DFT results

formula & case & functional & remark & change in transition-state energy from the clean surface, with both energies relative to the gas [eV] \\
\hline
reaction Al(CH3CH(CH2)CH3)3* → Al(CH3CH(CH2)CH3)2* + CH3CH(CH2)CH3* on Al/Sc-terminated Al3Sc(111) precovered with 2.0 (MeCp) per nm² & in-plane cell area 2.03 nm² & rev-vdW-DF2 & this method missed its lab check on clean surfaces' barriers; the surface itself rearranges; it binds differently on the clean surface & 0.37 \\
the reaction AlH(CH3)2* → AlH(CH3)* + CH3* on Al-terminated Al3Ti(110) precovered with 10.0 Cl per nm² & 1.4 nm² cell & RPBE//rev-vdW-DF2 & the layer has a lower arrangement that the search missed; the surface itself rearranges; may include a further rebuilding of the surface; only an estimate, as no saddle converged; it binds differently on the clean surface; the clean surface's value is doubtful & 1.77 \\
H₂O* dissociating to OH* + H* on Ru(0001) at 1.9 chd/nm² & 1.59 nm² cell, chd: 1,3-cyclohexadiene & RPBE//rev-vdW-DF2 & the clean surface's cell may differ in width & -0.04 \\
AlH₃(N(CH₃)₃)* → AlH₃* + N(CH₃)₃* on Mo(110) precovered with 14.3 Al per nm² & in-plane cell area 1.12 nm² & rev-vdW-DF2 & this method missed its lab check on clean surfaces' barriers; the clean surface was searched harder than the layer & 1.12 \\
reaction Ni(CH2CHCH2)(Cp)* → Ni(CH2CHCH)(Cp)* + H* on Ni/Si-terminated NiSi(111) precovered with 5.2 Cl per nm² & in-plane cell area 1.16 nm² & RPBE//rev-vdW-DF2 & the layer rearranges into a higher form than its reference, and a lower one may exist; the search may have missed a lower arrangement of the layer; the barrier may be too low, as DFT didn't follow the whole path; it binds differently on the clean surface & 0.86 \\
cleavage of SiH₃Cl* into SiH₂Cl* + H* on a CoSi₂(111) slab terminated by Si and pre-covered by 1.3 diisopropylacetamidinate per nm² & 1.49 nm² cell, iPr-amd: N,N'-diisopropylacetamidinate & optB88-vdW//rev-vdW-DF2 & the same calculation in rev-vdW-DF2 missed its lab check on clean surfaces' barriers; the clean surface's cell may differ in width; DFT didn't follow the whole path; the clean surface's value is doubtful; it binds differently on the clean surface & 0.23 \\
reaction Ru(acac)3* → Ru(CH3C(O)CC(CH3)O)(acac)2* + H* on Al-terminated RuAl(100) precovered with 11.2 H per nm² & 1.61 nm² cell, acac: acetylacetonate & r2SCAN+rVV10//rev-vdW-DF2 & the same calculation in rev-vdW-DF2 missed its lab check on clean surfaces' barriers; the barrier may be far too high, as the path may not begin at the reactant's lowest pose; it binds differently on the clean surface & -1.54 \\
reaction Ni(CH2CHCH2)(Cp)* → Ni(Cp)* + CH2CHCH2* on Ni-terminated δ-Ni2Si(100) (axes b < a < c) precovered with 3.8 Cl per nm² & in-plane cell area 1.05 nm² & r2SCAN+rVV10//rev-vdW-DF2 & the same calculation in rev-vdW-DF2 missed its lab check on clean surfaces' barriers; the barrier may be too high, as the path starts above the reactants' lowest state; the layer rearranges into a higher form than its reference, and a lower one may exist; the clean surface's value is doubtful & 1.27 \\
CH₃OH* → CH₃O* + H* step on iridium(111) carrying 2.5 preadsorbed N,N'-dimethylacetamidinate (Me-amd) ligands per nm² & 1.61 nm² cell, Me-amd: N,N'-dimethylacetamidinate & optB88-vdW//rev-vdW-DF2 & the same calculation in rev-vdW-DF2 missed its lab check on clean surfaces' barriers; it binds differently on the clean surface; the clean surface's cell may differ in width & -0.07 \\
dissociative step Si₂Cl₆* → 2 SiCl₃* on the Si-terminated NbSi₂(10-12) slab precovered to 5.2 I nm⁻² & in-plane cell area 1.53 nm² & optB88-vdW//rev-vdW-DF2 & the same calculation in rev-vdW-DF2 missed its lab check on clean surfaces' barriers; the clean surface's value is doubtful; only an estimate, as no saddle converged; it binds differently on the clean surface & 1.30 \\
the reaction Ni(iPr-amd)2* → Ni(CH3CH(CH3)NC(CH3)NC(CH3)CH3)(iPr-amd)* + H* on Al/Ni-terminated NiAl(110) precovered with 7.3 CH3 per nm² & 1.64 nm² cell, iPr-amd: N,N'-diisopropylacetamidinate & rev-vdW-DF2 & this method missed its lab check on clean surfaces' barriers; it binds differently on the clean surface & 1.15 \\
reaction Ni(CH2CHCH2)(Cp)* → Ni(CH2CHCH)(Cp)* + H* on Si-terminated NiSi2(111) precovered with 2.6 N(CH3)2 per nm² & in-plane cell area 1.15 nm² & RPBE//rev-vdW-DF2 & it binds differently on the clean surface & 1.23 \\